First-principles data

| Compound | Case | Functional | Remark | Result |
|---|---|---|---|---|
| α-cristobalite SiO2(101) with 4.9 single silanols per nm² | reaction O-H* + Cr(acac)3 → O-Cr(acac)2* + Hacac (first ligand exchange), 1.63 nm² cell | RPBE//r²SCAN+rVV10 | r2SCAN+rVV10 missed its lab check on barriers; a structure isn't fully relaxed; the saddle may be that of another motion | saddle-point energy relative to the separated reactants 1.65 eV |
| amorphous phase of InGaZnO4 | reaction Ga-O + H2O → Ga-OH + H-O of one molecule with one Ga-O bond, mean of representative bonds, n = 3 | r²SCAN+rVV10 | barely checked against measurements; a learned potential made the glass; probably about 0.2 eV too low, to judge by coupled cluster on molecules; the search is unsure in glasses with a metal; many such bonds gave no path; at some sites the attacked bond doesn't fully break; at some sites it includes a lasting rearrangement of the glass; at some sites a higher saddle may lie on the way | transition-state energy relative to the gas-phase molecule and pristine glass 1.23 eV |
| amorphous phase of HfSiO4 | reaction Si-O + CH3OH → Si-OCH3 + H-O of one molecule with one Si-O bond, one site selected for a low-lying product, d(Si–O) = 1.59 Å, ∠Si–O–Hf = 103°, attacked Si with 4 O neighbors, leaving O with 1 Si and 1 Hf | rev-vdW-DF2 on r²SCAN+rVV10 geometries | barely checked against measurements; a learned potential made the glass; probably about 0.2 eV too low, to judge by coupled cluster on molecules; the search is unsure in glasses with a metal; leaves out any barrier to the bond's final parting | transition-state energy relative to the gas-phase molecule and pristine glass 0.88 eV |
| hydrogenated a-SiCN containing 21 atom % H (Si46N32C26H28 supercell) | reaction Si-N + HCl → Si-Cl + H-N of one molecule with one Si-N bond, mean of representative bonds, n = 2 | rev-vdW-DF2 on r²SCAN+rVV10 geometries | barely checked against measurements; the glass is a bond-switching model; this glass's gap and easiest reactions may be those of defects; probably about 0.2 eV too low, to judge by coupled cluster on molecules; many such bonds gave no path; the molecule may have easier ways to react; at some sites the attacked bond doesn't fully break | transition-state energy relative to the gas-phase molecule and pristine glass 0.76 eV; activation energy relative to the molecule's lowest-energy state next to the bond 0.51 eV |